First-principles data

## BaMgZn4Al2 [R-3m, no. 166]
DFT-r2SCAN results
mean Bader charge on barium atoms: 1.18 e
mean Bader charge on magnesium atoms: 1.57 e
mean Bader charge on zinc atoms: -0.97 e
mean Bader charge on aluminum atoms: 0.56 e

## BaAg2NpBr8 [P-1]
r2SCAN+U results
mean Bader charge on silver atoms: 0.50 e
mean Bader charge on barium atoms: 1.60 e
mean Bader charge on neptunium atoms: 2.17 e
mean Bader charge on bromine atoms: -0.60 e

## Hf3PdSb7 [Pnma, no. 62]
DFT-r2SCAN results
mean Bader charge on hafnium atoms: 1.50 e
mean Bader charge on palladium atoms: -0.57 e
mean Bader charge on antimony atoms: -0.56 e

## Li2Cu5Si4O14 [P-1, no. 2]
r2SCAN+U results
mean Bader charge on lithium atoms: 0.91 e
mean Bader charge on copper atoms: 1.26 e
mean Bader charge on silicon atoms: 3.31 e
mean Bader charge on oxygen atoms: -1.53 e

## CoPd4Cu [P4/mmm, no. 123]
DFT-r2SCAN results
mean Bader charge on cobalt atoms: 0.50 e
mean Bader charge on palladium atoms: -0.19 e
mean Bader charge on copper atoms: 0.26 e

## pyrochlore Ca2Ta2O7
DFT-r2SCAN results
mean Bader charge on calcium atoms: 1.61 e
mean Bader charge on tantalum atoms: 3.07 e
mean Bader charge on oxygen atoms: -1.34 e

## Ba4AgTa3O12 [Im-3m, no. 229]
DFT-r2SCAN results
mean Bader charge on silver atoms: 0.70 e
mean Bader charge on barium atoms: 1.61 e
mean Bader charge on tantalum atoms: 2.93 e
mean Bader charge on oxygen atoms: -1.33 e

## CaLa2Zn4Si4 [Immm, no. 71]
DFT-r2SCAN results
mean Bader charge on calcium atoms: 1.39 e
mean Bader charge on lanthanum atoms: 1.45 e
mean Bader charge on zinc atoms: -0.20 e
mean Bader charge on silicon atoms: -0.87 e

## Ga8BiAs7 [F-43m, no. 216]
DFT-r2SCAN results
mean Bader charge on gallium atoms: 0.70 e
mean Bader charge on bismuth atoms: -0.37 e
mean Bader charge on arsenic atoms: -0.75 e

## C3H12N12O2 [P-1, no. 2]
r2SCAN+rVV10 results
mean Bader charge on carbon atoms: 1.20 e
mean Bader charge on hydrogen atoms: 0.36 e
mean Bader charge on oxygen atoms: -0.57 e
mean Bader charge on nitrogen atoms: -0.57 e

## GaPaCl5 [C2/c]
r2SCAN+rVV10 results
mean Bader charge on gallium atoms: 0.80 e
mean Bader charge on protactinium atoms: 2.49 e
mean Bader charge on chlorine atoms: -0.66 e

## RbTcCl6 [R-3m, no. 166]
r2SCAN+rVV10 results
mean Bader charge on rubidium atoms: 0.88 e
mean Bader charge on technetium atoms: 1.82 e
mean Bader charge on chlorine atoms: -0.45 e

## CaLa6In5 [Immm, no. 71]
DFT-r2SCAN results
mean Bader charge on calcium atoms: 1.13 e
mean Bader charge on lanthanum atoms: 1.08 e
mean Bader charge on indium atoms: -1.52 e

## Ti3Cu4 [I4/mmm]
DFT-r2SCAN results
mean Bader charge on titanium atoms: 1.01 e
mean Bader charge on copper atoms: -0.70 e

## CsCm(SeO4)2 [P-3, no. 147]
DFT-r2SCAN results
mean Bader charge on cesium atoms: 0.92 e
average QTAIM charge on Cm: 2.30 e
mean Bader charge on selenium atoms: 3.00 e
mean Bader charge on oxygen atoms: -1.15 e

## Ti2MoRu [P4/mmm]
DFT-r2SCAN results
mean Bader charge on titanium atoms: 1.24 e
mean Bader charge on molybdenum atoms: -0.87 e
mean Bader charge on ruthenium atoms: -1.61 e